DFT results

| crystal | symmetry | method | hole mass along the a-axis [m_e] | c-axis hole mass mh,c [m_e] |
|---|---|---|---|---|
| CsAuUS3 | Cmcm | r²SCAN+rVV10 | 3.0 | 5.1 |